DFT results

DFT (r2SCAN) gives Y2MgAl (space group P4/mmm, no. 123) a formation energy of -0.3 eV per atom. r2SCAN+D4 gives Ga2Al2N3P (space group Cmm2, no. 35) (remark: doubtful: it includes the strain energy of another functional's geometry) a formation energy of -0.8 eV per atom. optB88-vdW predicts that YHfPdCu (space group F-43m, no. 216) has a formation energy of -0.4 eV per atom. hybrid DFT (HSE06) gives CaTa2O6 (space group P4/mmm, no. 123) a formation energy of -3.1 eV per atom. DFT (LDA) predicts that In2GaAl3As6 (space group P-4m2, no. 115) has a formation energy of -0.4 eV per atom. DFT-PBEsol gives In3PAsSb (space group P3m1) a formation energy of -0.1 eV per atom. BEEF-vdW predicts that CsAuS (space group Cmcm) has a formation energy of -0.9 eV per atom. WC predicts that SrTiF6 (space group R-3m, no. 166) has a formation energy of -3.6 eV per atom. SevenNet-l3i5 (machine-learned potential) predicts that Li2SiO3 (space group Cc, no. 9) has a formation energy of -2.5 eV per atom. As measured, Li2SiO3 (Cmc21) has a formation enthalpy of -1648.1 kJ/mol, or -2.8469 eV/atom (298 K). DFT-PBEsol gives BeZnS2 (space group Pmc2_1, no. 26) a formation energy of -0.9 eV per atom. DFT (LDA) predicts that Ti2MoRu (space group Fm-3m, no. 225) has a formation energy of -0.4 eV per atom. OFR2 gives Ga2B2As3Sb (space group Cm, no. 8) (remark: doubtful: it includes the strain energy of another functional's geometry) a formation energy of 0.0 eV per atom.